{"compound": "Ti3TaTl2C2", "space_group": "No. 156", "method": "LDA (VWN)", "electronic density of states near the Fermi level (within about 0.2 eV) [states/eV per atom]": 0.387}
{"compound": "CaSb2O4", "space_group": "No. 139", "system": "on the lattice of CaIn2O4", "method": "GGA-PBEsol", "remark": "doubtful: two programs disagree under PBEsol", "hole effective mass (harmonic mean over directions) [m_0]": 1.274}
{"compound": "La5As4Sb", "space_group": "R-3m", "method": "SevenNet-l3i5 (machine-learned potential)", "enthalpy of formation [eV/atom]": -1.53}
{"compound": "LaCeCu2Si2", "space_group": "No. 164", "method": "r²SCAN", "average volume per atom [Å³/atom]": 20.9}
{"compound": "NaCd2InSe4", "space_group": "No. 121", "method": "GGA-PBEsol", "stiffness matrix element C13 [GPa]": 36.40, "stiffness matrix element C33 [GPa]": 44.85, "stiffness matrix element C44 [GPa]": 15.68, "VRH Poisson's ratio": 0.378, "longitudinal wave velocity of the polycrystalline aggregate [km s⁻¹]": 3.380, "transverse elastic wave velocity in the polycrystal [km s⁻¹]": 1.497}
{"compound": "TiTaFeCo", "space_group": "No. 216", "method": "MACE-MPA-0 (machine-learned potential)", "lowest Γ-point phonon frequency excluding acoustic modes (imaginary reported as negative) [1/cm]": 161.9}
{"compound": "MgCdZn5O7", "space_group": "No. 160", "method": "r²SCAN", "electron effective mass [m_0]": 0.21}
{"compound": "Mn3GeN2", "space_group": "P63/mmc", "method": "GGA-PBEsol", "enthalpy of formation [eV/atom]": -0.31}
{"compound": "TaMnC", "space_group": "No. 189", "method": "PBEsol+DMFT", "largest paramagnetic-state d-shell local moment at long times [μ_B]": 0.284, "largest unscreened (instantaneous) d-shell local moment [μ_B]": 1.864, "quasiparticle mass enhancement 1/Z": 1.244}
{"compound": "NaNdO2", "space_group": "No. 166", "system": "at 3 GPa", "method": "GGA-PBEsol", "volumetric change [%]": -3.789}
{"compound": "Cs2RhCl5", "space_group": "No. 123", "method": "GGA-PBEsol", "electronic density of states near the Fermi level (within about 0.2 eV) [states/eV per atom]": 0.986, "maximum spin magnetic moment on a single atom [μ_B]": 0.101}
{"compound": "CoGaGe", "space_group": "No. 62", "system": "-1.5% biaxial strain in the (001) plane", "method": "BEEF-vdW", "average volume per atom [Å³/atom]": 15.0}